First-principles data

ScGeSbO₆ in P4₂nm | r²SCAN | shear modulus: 114 GPa | Young's modulus: 292 GPa | Poisson ratio (ν): 0.27 | theoretical density: 5.67 g/cm³ | K: 212 GPa | universal elastic anisotropy (AU): 1.1
α-As₂Te₃ | r2SCAN+rVV10 | per-atom electron population of the occupied Te(5p) states: 4.1 | Te 5p-band center vs. VBM (occupied states): -2.65 eV
NbCu₂AgSe₄ in P4̄2m | r2SCAN+rVV10 | K/G: 1.85 | longitudinal wave speed cL: 3.30 km/s | speed of sound (transverse waves): 1.85 km/s | Debye velocity: 2.06 km/s | T_Debye: 212 K | minimum lattice thermal conductivity κ_min: 0.47 W m⁻¹ K⁻¹
AuRhCa in Imma | r²SCAN | 44 component of the elastic stiffness tensor in Voigt notation: 61.5 GPa | 55 component of the elastic stiffness tensor in Voigt notation: 65.4 GPa | 66 component of the elastic stiffness tensor in Voigt notation: 41.0 GPa
CuKS in Pnma | r2SCAN+rVV10 | ΔEf: -0.8 eV per atom
Cu₂TlAsBr₆ in R3̄ | r2SCAN+rVV10 | electron effective mass in the ab plane: 0.47 mₑ | effective mass of electrons along the crystallographic c axis: 0.75 mₑ
CrCu₂KCl₈ in P1̄ | r2SCAN+U+rVV10 | per-atom electron population of the occupied K(3p) states: 6.0 | K 3p-band center vs. VBM (occupied states): -11.87 eV | per-atom electron population of the occupied Cu(3d) states: 9.3 | Cu 3d-band center vs. VBM (occupied states): -3.42 eV | per-atom electron population of the occupied Cr(3d) states: 4.5 | Cr 3d-band center vs. VBM (occupied states): -2.02 eV
GaCu₂HoSr₂O₇ in Ima2 | r²SCAN | average copper spin moment with its induced spin polarisation included: 0.63 μ_B